1. Co2CuAg4Al [P4mm]: BEEF-vdW (remark: doubtful: it includes the strain energy of another functional's geometry) enthalpy of mixing ΔH_mix from the Pmm2 end members Co2Cu5Al and Co2Ag5Al 46.33 meV/atom